According to GGA-PBEsol, Ag$_{4}$In$_{4}$SeTe$_{7}$ in P1, No. 1 has a mixing enthalpy with respect to P21 AgInTe$_{2}$ and P21 AgInSe$_{2}$ of 2.631 meV atom⁻¹.